Simulation summary

HSE06 run on pabstite (BaSnSi3O9) finished: net magnetic moment μ = 0.0 Bohr magnetons per atom
r2SCAN+rVV10 run on orthorhombic La3 Ni2 Sn3 (Cmcm, no. 63) finished: shear modulus G = 35 GPa, Young's modulus = 90 GPa
r2SCAN run on Ru2B3 (P63/mmc), (10-10) surface finished: r2SCAN-calculated energy of nondissociative adsorption of H2O = -0.72 eV
r2SCAN+rVV10 run on monoclinic Nb3 Se2 Ta1 (C2/m, no. 12) finished: V/N = 19 Å^3/atom
r2SCAN+rVV10 run on KPb2(CO3)2F (P63/mmc) finished: calculated density = 5.94 g cm⁻³, energy relative to competing phases = -10 meV atom⁻¹, cohesive energy per atom = 5.16 eV per atom [measured: density 5.807 g/cm³ (X-ray density)]
r2SCAN run on triclinic Ag24 F48 Mg7 Ti1 (P-1, no. 2) (remark: the magnetic order is undecided) finished: maximum local magnetic moment = 0.53 Bohr magnetons, net magnetization = 0.07 T, magnitude of the spin polarization at the Fermi level = 99 %, min(E_non-FM) − EFM = 2 meV per magnetic atom
r2SCAN+rVV10 run on Rb3SbSe3 (P213) finished: shear modulus G = 8 GPa, Young's modulus = 20 GPa
r2SCAN run on Ba2LaO3 (Immm), interstitial Cl (remark: with one O atom pushed out of its site, with the framework broken) finished: Cl binding energy (one added atom) = 1.79 eV
r2SCAN run on Fe15Ir (Pm-3m) finished: calculated bandgap energy = 0.0 eV
r2SCAN, against HSE06's band edges run on Bi2Mo3O12 (P21/c), Cr on Bi's site finished: donor ionization energy = 2.32 eV, acceptor level above the VBM = 2.88 eV, deepest defect level measured from the nearest band edge = 1.36 eV
r2SCAN+rVV10 run on zircon-type NbBO4 finished: net magnetic moment μ = 0.0 Bohr magnetons per atom
HSE06 run on trigonal O7 Rb2 Tl2 V2 (P-3m1, no. 164) finished: calculated lowest direct bandgap = 3.29 eV
r2SCAN run on orthorhombic B4 Ta2 Ti1(112) surface (Immm, no. 71) (remark: on (112), with the saddle 0.40 eV below the gas) finished: DFT-r2SCAN reaction barrier for H2 dissociation starting from the free molecule and clean surface = 0 eV
r2SCAN run on monoclinic Nb5 Ta2 Ti5(001) surface (C2/m, no. 12) finished: surface formation energy = 2.0 J/m2
r2SCAN run on SrNi2Si (Pmmn) finished: calculated density = 5.27 g cm⁻³, energy relative to competing phases = -51 meV atom⁻¹, cohesive energy per atom = 4.45 eV per atom, DOS at the Fermi level = 0.33 per eV per atom
r2SCAN run on hexagonal Bi2 Co1 Hf6(10-10) surface (P-62m, no. 189), NM calculation finished: work function Φ = 4.0 eV
r2SCAN+rVV10 run on rhombohedral Cl1 Ir1 Pr1 (R-3m, no. 166) (remark: 4f moments left out) finished: net magnetic moment μ = 0.0 Bohr magnetons per atom
r2SCAN run on Sc3Ti4N8 (C2/m) finished: bulk modulus B = 231 GPa
r2SCAN+rVV10, against HSE06's band edges run on monoclinic Au1 P1 Sr2 (P2_1/m, no. 11), iron on the gold site finished: donor ionization energy = 0.10 eV, deepest defect level measured from the nearest band edge = 0.60 eV
r2SCAN run on hexagonal Ac1 Cu3(10-10) surface (P6_3/mmc, no. 194) finished: work function Φ = 2.6 eV
r2SCAN+rVV10 run on orthorhombic Al1 Na1 Po2 (Ibam, no. 72), NM calculation finished: V/N = 31 Å^3/atom
r2SCAN run on InAlO2 (R-3m), interstitial Ni (remark: may include the filling of a band) finished: Ni binding energy (one added atom) = -2.35 eV
r2SCAN run on tetragonal K1 Rh1 Sn1 (P4/nmm, no. 129) finished: formation energy from the elements = -0.4 eV per atom
r2SCAN run on orthorhombic Fe2 Ge1 Rh5 (Pbam, no. 55) finished: bulk modulus B = 226 GPa
r2SCAN run on nickelphosphide (trinickel phosphide) finished: calculated density = 8.08 g cm⁻³, energy relative to competing phases = -16 meV atom⁻¹, cohesive energy per atom = 4.76 eV per atom, DOS at the Fermi level = 0.54 per eV per atom [measured: density 7.7 g/cm³ (Fe3P type, 298 K)]
r2SCAN run on tetragonal Ni1 V1(105) surface (I4_1/amd, no. 141) finished: work function Φ = 3.8 eV
r2SCAN+rVV10 run on rhombohedral Bi2 Pd1 Pt2 (R-3m, no. 166) finished: V/N = 21 Å^3/atom
r2SCAN+rVV10 run on orthorhombic Sb5 Se1 (Imm2, no. 44) finished: V/N = 29 Å^3/atom
r2SCAN run on triclinic Al7 Ir1 O32 Ru8 (P-1, no. 2) finished: formation energy from the elements = -1.9 eV per atom
r2SCAN run on rhombohedral As1 Ga1 S1 Zn1 (R3m, no. 160) finished: formation energy from the elements = -0.7 eV per atom
r2SCAN+rVV10 run on orthorhombic K4 Se8 Sn3(100) surface (Ccce, no. 68) finished: valence band maximum below the vacuum level = 5.8 eV
r2SCAN run on orthorhombic In1 Pt1 Sr1 (Pnma, no. 62) finished: net magnetic moment μ = 0.0 Bohr magnetons per atom